First-principles data

Q: What does GGA-PBEsol give for W2Co3Ni3 in R32?
A: The E_f is -0.05 eV/atom.

Task: estimate the LDA result for ordered Sn0.5Ge3.5C in I-4m2 (remark: doubtful: it includes the strain energy of another functional's geometry).
Answer: E_f 0.57 eV/atom

Q: What does LDA give for HfVO4 in Pmc21 (remark: doubtful: it includes the strain energy of another functional's geometry)?
A: The E_f is -3.13 eV/atom.

Task: estimate the HSE result for Ca6Si2NF in Fm-3m.
Answer: E_f -1.12 eV/atom